* Ag3TaTe3Se in R3m, no. 160: r2SCAN density 6.16 g/cm³, energy above competing phases 10 meV/atom, cohesive energy 3.56 eV/atom